When BaIn4Sn3 (P4/mmm) is calculated with r2SCAN, the CIELAB lightness L* is 84, the a* (CIELAB colour) is -1, the CIELAB b* (+ yellow, − blue) is -2 and the CIELAB chroma C* is 3.
We ran r2SCAN on SrNi2Pt3 (P6/mmm) and found that its CIELAB lightness L* is 85, its a* (CIELAB colour) is -2, its CIELAB b* (+ yellow, − blue) is 5 and its CIELAB chroma C* is 6.
When Y2HfAg (P4/mmm) is calculated with r2SCAN, the CIELAB lightness L* is 81, the a* (CIELAB colour) is 1, the CIELAB b* (+ yellow, − blue) is 11 and the CIELAB chroma C* is 11.
When Rh4In3Sn (I4/mmm) is calculated with r2SCAN, the CIELAB lightness L* is 74, the a* (CIELAB colour) is -3, the CIELAB b* (+ yellow, − blue) is 2 and the CIELAB chroma C* is 3.